DFT results

## tetragonal Ti<sub>3</sub>Nb<sub>4</sub>MoC<sub>8</sub> (space group P-4m2, #115)
r2SCAN results
average volume per atom: 10.7 Å^3/atom

## tetragonal YPtSi<sub>3</sub>(101) (space group I4mm, #107)
r2SCAN results
γ<sub>surf</sub>: 1.14 J m⁻²

## rhombohedral Sc<sub>5</sub>C<sub>2</sub>S<sub>3</sub> (space group R-3m, #166)
r2SCAN results
compression modulus: 124 GPa

## rhombohedral Ti<sub>3</sub>O<sub>2</sub> (space group R-3c, #167), spin-orbit: if heavy
r2SCAN results
300 K resistivity of 8-nm-wide square nanowires from r2SCAN, corrected for spin-orbit interaction where applicable: 88.5 μΩ cm

## tetragonal ZnBi<sub>2</sub> (space group P4<sub>1</sub>2<sub>1</sub>2, #92)
HSE06 results
remark: without spin-orbit coupling
theoretical band gap E<sub>g</sub>: 0.53 eV

## Rb12BaSn5I12 (space group P3m1), wavelength: 555, thickness: 200
r2SCAN results
a* value: 0.00
b* value: 21
chroma: 21
solar absorptance of a flat surface: 69 %
visible light transmission (VLT) at 200 nm film thickness: 4 %
spectral width of the hyperbolic region: 0.06 eV

## CsBC5 (space group P-6m2)
G0W0 from r2SCAN results
G₀W₀ conduction-band complexity factor: 1
G0W0 electron effective mass along the lightest direction: 0.49 m_e
m<sub>e</sub>* (G0W0, heaviest direction): 0.54 m_e
assured electron complexity factor (G0W0): 1
assured electron density-of-states effective mass (G0W0): 0.49 m_e

## ZnNiGe2O6 (space group R3), temperature: 300
r2SCAN+U results
four-phonon contribution to the total scattering rate of heat-carrying phonons at 300 K (BTE, r2SCAN+U): 6.7 %
thermal-conductivity-weighted median phonon mean free path Λ<sub>50</sub> at 300 K (Boltzmann transport, r2SCAN with Hubbard U): 75.5 nm
r2SCAN+U isotope effect P = κ<sub>pure</sub>/κ<sub>nat</sub> − 1 on the lattice thermal conductivity at 300 K: 2.0 %

## TaRe2Mn (space group Fm-3m)
Meep, on r2SCAN results
extinction ratio of the wire grid at 365 nm: 43.1 dB
wire-grid polarizer transmittance at 365 nm: 63 %

## rhombohedral Tl<sub>2</sub>CuZnScTe<sub>4</sub> (space group R3m, #160), temperature: 600, bands: hse06, carriers: holes, doping: 19
AMSET without the carriers' screening of phonons (r2SCAN's bands fitted to HSE06's, with spin-orbit coupling) results
p-type carrier mobility at 600 K computed with AMSET: 23 cm2/V·s
μ<sub>h</sub> (AMSET, 600 K, second-best axis): 29 cm2/V·s
ratio of POP to total scattering rate for holes in the pristine crystal at T = 600 K: 96 %
Fröhlich scattering rate for holes in the pristine material at 600 K: 175.5 per ps
hole mobility at p = 10¹⁹ cm⁻³ and 600 K (AMSET): 21 cm2/V·s
p-type conductivity at p = 10¹⁹ cm⁻³ and 600 K (AMSET): 34 S/cm

## BaCu3AuTe2 (space group P21/m), (10-3) surface
r2SCAN results
vacuum work function: 3.77 eV

## GeP3 (space group R-3m), spin-orbit: if heavy
linear response in r2SCAN results
λ<sub>ep</sub>: 0.38